{"compound": "scrutinyite (O2Pb)", "system": "(100) slab, slab thickness = 10.1 Å", "method": "hybrid DFT (HSE06)", "conduction band minimum below the vacuum level [eV]": 7.69}